Within MACE-MPA-0+D3(BJ) (machine-learned potential), a neutral vacant N site (VN) (site 2 of 4) in trigonal In3GaN4 [P3m1] (32-atom cell, chemical potentials of the pure elements) is found to have a defect formation enthalpy ΔHf of 1.24 eV.